Calculated properties

With r2SCAN, we obtain for the (1 0 5) surface of FeCo₅Ga₄ (space group P4/mmm, #123) a surface energy per unit area of 1.9 J m⁻².
Calculations on the (0 1 1) surface of Hg₃Cd₈CrTe₁₂ (space group P1, #1) with r2SCAN yield a surface energy per unit area of 0.3 J m⁻².
With r2SCAN+rVV10, we obtain for the (1 1 2) surface of Zr₂Au₃ (space group P4/nmm, #129) a surface energy per unit area of 1.9 J m⁻².
With r2SCAN, we obtain for the (1 1 0) surface of LiNiNbO₄ (space group P4₃22, #95) a surface energy per unit area of 0.7 J m⁻².
With r2SCAN+rVV10, we obtain for the (1 0 1) surface of Sr₃Ge₂O₇ (space group P-1, #2) a surface energy per unit area of 0.6 J m⁻².
Calculations on the (100) surface of ZrSnS3 (space group Pnma) with r2SCAN+rVV10 yield a surface energy per unit area of 0.3 J m⁻².
With r2SCAN, we obtain for the (1 0 0) surface of LaRhSi₃ (space group I4mm, #107) a surface energy per unit area of 1.2 J m⁻².
Calculations on the (1 0 0) surface of TiSnO₄ (space group Cmmm, #65) with r2SCAN+U yield a surface energy per unit area of 1.3 J m⁻².